Computed values

According to PBE+D3(BJ), a two-dimensional crystal of CuI2O2Sr2 (+1% biaxial strain in its plane) has a strain energy per atom of 1.953 meV per atom and an average in-plane stress (tensile positive) of 1.300 N/m.
According to PBEsol+D3(BJ), CIn2S (P3m1, trigonal) (+1% biaxial strain in the (0001) plane) has a strain energy per atom of 2.321 meV per atom and an average of the two in-plane principal stresses (tension taken as positive) of 1.823 GPa.
According to vdW-DF, MgBi2TiO6 (magnesium bismuth titanium oxide) (R-3, rhombohedral) (+1.5% biaxial strain in the (0001) plane) has a strain energy per atom of 4.550 meV per atom and an average of the two in-plane principal stresses (tension taken as positive) of 3.604 GPa.
According to PET-OMat-S+D3(BJ) (machine-learned potential), ordered Sc0.5In0.5N (P4/mmm, tetragonal) (+1.5% uniaxial strain along [001]) has a strain energy per atom of 1.834 meV per atom and a uniaxial stress (+ tensile, − compressive) of 3.247 GPa.
According to PET-OMat-S+D3(BJ) (machine-learned potential), Mg2S3SeZn2 (Amm2, orthorhombic) (+2% biaxial strain in the (100) plane) has a strain energy per atom of 6.225 meV per atom and an average of the two in-plane principal stresses (tension taken as positive) of 2.273 GPa.
According to EAM (force field), the W-Mo-Al compound WMo2Al (Ama2, orthorhombic) (+2.4% uniaxial strain along [001]) has a strain energy per atom of 7.870 meV per atom and a uniaxial stress (+ tensile, − compressive) of 6.434 GPa.
At the PET-OMAD-S+D3(BJ) (machine-learned potential) level, ZrPtS4 (zirconium platinum sulfide) (P2/m, monoclinic) (+1% uniaxial strain along [010]) shows a strain energy per atom of 0.852 meV per atom and a uniaxial stress (+ tensile, − compressive) of 1.425 GPa.
According to r²SCAN, the Pd-Ga compound Pd7Ga3 (C2/m, monoclinic) (-3% biaxial strain in the (001) plane) has a strain energy per atom of 20.05 meV per atom and an average of the two in-plane principal stresses (tension taken as positive) of -7.261 GPa.
At the SevenNet-l3i5 (machine-learned potential) level, the Mn-Co-Ag-Sn compound MnCoAgSn (F-43m, cubic) (+0.8% uniaxial strain along [111]) shows a strain energy per atom of 0.295 meV per atom and a uniaxial stress (+ tensile, − compressive) of 0.755 GPa.
According to LDA, NaCl-type HNa (+1% biaxial strain in the (001) plane) has a strain energy per atom of 0.442 meV per atom and an average of the two in-plane principal stresses (tension taken as positive) of 0.594 GPa.
According to PBEsol, CdO3Se (Pnma, orthorhombic) (+3.38% shear strain between [010] and [100]) has a strain energy per atom of 0.934 meV per atom and a τ of 0.644 GPa.
At the MACE-MPA-0 (machine-learned potential) level, the Fe-Co compound Fe3Co5 (Pmm2, orthorhombic) (+1.5% uniaxial strain along [001], other dimensions held) shows a strain energy per atom of 2.686 meV per atom and a uniaxial stress (+ tensile, − compressive) of 4.919 GPa.
At the PBE level, CdZnSn2O6 (cadmium zinc tin oxide) (R3, rhombohedral) (-2.4% biaxial strain in the (0001) plane) shows a strain energy per atom of 14.72 meV per atom and an average of the two in-plane principal stresses (tension taken as positive) of -7.648 GPa.
According to LDA, ordered Hf0.25Zr0.75O2 (P-42m, tetragonal) (+2% biaxial strain in the (001) plane) has a strain energy per atom of 7.940 meV per atom and an average of the two in-plane principal stresses (tension taken as positive) of 7.056 GPa.
According to LDA, AsIn3P2 (P3m1, trigonal) (+2% biaxial strain in the (0001) plane) has a strain energy per atom of 8.245 meV per atom and an average of the two in-plane principal stresses (tension taken as positive) of 2.665 GPa.
At the PBE level, marcasite-type RuSb2 (+1.5% biaxial strain in the (100) plane, other dimensions held) shows a strain energy per atom of 7.552 meV per atom and an average of the two in-plane principal stresses (tension taken as positive) of 3.503 GPa.